Calculated properties

Calculations on GaAs (gallium(III) arsenide) with RPBE yield a theoretical band gap of 0.00 eV. Measurements on it find a band gap of 1.4 eV (300 K).
With PBE, we obtain for cubic strontium titanium oxide (space group No. 221) a bulk modulus of 170 GPa. When it is measured, the bulk modulus is 172.03 GPa (perovskite, cubic, 298 K, isothermal, from single-crystal elastic constants, ultrasonic pulse).
With PBEsol, we obtain for TiSiC2 (space group P63mc) (-3% biaxial strain in the (0001) plane) a hole mass (harmonic mean over directions) of 0.320 m_e, an energy relative to the unstrained cell of 23.61 meV/atom and a mean in-plane stress, positive in tension of -11.36 GPa.
With PBEsol, we obtain for CdBe<sub>3</sub>SeTe<sub>3</sub> (space group No. 25) a hole mass (harmonic mean over directions) of 0.288 m_e, a shear modulus (Hill average) of 31.57 GPa, a Young's modulus (Hill average) of 80.15 GPa, a Poisson's ratio (Hill average) of 0.269 and a longitudinal speed of sound in a polycrystal of 4.332 km/s.